Simulation summary

Ca1 Ga1 In1 Pd2 (space group P4/nmm, #129)
functional: MS-B86bl
computed band-gap energy: 0.0 eV

Br4 Cs2 I2 Tc1 (space group I4/mmm, #139)
functional: r2SCAN+SOC
computed band-gap energy: 0.0 eV

ordered FeSi4As1.5P2.5 (space group P1, #1)
functional: DFT-HSE06
computed band-gap energy: 1.8 eV

PbFCl-type PbFI, 2D sheet, 1-layer-thick film
functional: DFT (LDA)
computed band-gap energy: 2.1 eV